First-principles data

* vanadium mononitride in P-6m2, No. 187, In diffusion by exchange with a vacancy, on the V sublattice, in a pair with one V vacancy: r²SCAN (remark: this method missed its lab check; a structure wasn't relaxed in its final electronic state) extrinsic diffusion activation energy (fixed vacancy concentration) 1.73 eV
* cobalt disilicide in Fm-3m, No. 225, Pd diffusion by exchange with a vacancy, starting from Pd_Si + V_Si, lowest-energy pair with Pd moved to the Co site: optB86b-vdW on r²SCAN geometries (remark: the same calculation in r2SCAN missed its lab check; a structure wasn't relaxed in its final electronic state; an upper bound) extrinsic diffusion activation energy (fixed vacancy concentration) 0.88 eV
* AuAl2 in Fm-3m, Pt migration by the vacancy mechanism, starting from Pt on Al's site and a vacancy of Al, whose lowest pair has Pt moved to Au's site: RPBE on r²SCAN geometries (remark: the same calculation in r2SCAN missed its lab check) extrinsic diffusion activation energy (fixed vacancy concentration) 0.55 eV
* trimolybdenum silicide in Pm-3n, No. 223, Ca diffusion by exchange with a vacancy, substitutional on the Mo site, paired with V_Mo: optB86b-vdW on r²SCAN geometries (remark: the same calculation in r2SCAN missed its lab check) extrinsic diffusion activation energy (fixed vacancy concentration) 2.51 eV